Calculated properties

Task: estimate the HSE06 hybrid DFT result for a tetragonal GeP(110) slab (No. 107) (d_slab = 7.5 Å) (remark: doubtful: it includes the strain energy of another functional's geometry).
Answer: surface energy 0.63 J/m²

Measurements on NiSb2 (ε, Pnnm) find a formation enthalpy of -74.1 kJ/mol, or -0.256 eV/atom.
Task: estimate the r2SCAN meta-GGA result for cubic NiSb2 (No. 205).
Answer: formation energy -0.15 eV per atom

Task: estimate the HSE06 hybrid DFT result for the (100) surface of AcZnAsO (P4/nmm) (8.3 Å film).
Answer: mean distance to the nearest neighbour 2.423 Å, distance between the film's outermost nuclei 6.351 Å and shortest distance between two atoms 2.327 Å

Task: estimate the GGA-PBEsol result for a (100) film of NiCoLaAs2 (thickness ≈ 8 Å, Ce substituted for the outermost La) (remark: doubtful).
Answer: density of states within about 0.2 eV of the Fermi level 1.424 states/eV per atom and largest spin moment on one atom 0.535 μB